formula & symmetry & system & method & remark & substitution energy [eV] \\
\hline
NaLi$_2$InF$_6$ & No. 146 & $\mathrm{Mg_{Li}}$ (site 1 of 2), 1 in 8 & r2SCAN & - & 0.5 \\
Zr3CrAl2C2 & P3m1 & Fe substituting for Cr, 1 in 4 & HSE06 & doubtful & 0.6 \\
Sr2MgIr4Sb3 & P-4m2 & Pb substituting for Sb (5-fold site), 1 in 12 & PET-MAD-S 1.6 (machine-learned potential) & - & 1.1 \\
MoPt$_2$Si$_3$ & No. 26 & $\mathrm{Pd_{Pt}}$ (10-fold site), 1 in 8 & HSE06 & - & 0.3 \\